Compound & Symmetry & Method & Mean interatomic distance between barium and its 10 nearest neighbouring atoms [Å] \\
\hline
Ba$_{3}$SrRhAu & Pmm2 & DFT-r2SCAN & 3.644 \\